Simulation summary

According to PBEsol on HSE06 geometries, the V_Zn-S_O associate in B4 ZnO (charge -1, spin 1/2, about Cs symmetry, nucleus: Zn with 3 O at 1.94 to 1.96 Å and 1 S at 2.31 Å, 2.31 Å from the atom with the most spin) (remark: this charge is never the stable one; the isotropic part lacks core polarization) has an isotropic hyperfine coupling constant of ⁶⁷Zn of -3.64 MHz and a b(⁶⁷Zn) (hyperfine convention A∥ = a + 2b) of 1.96 MHz.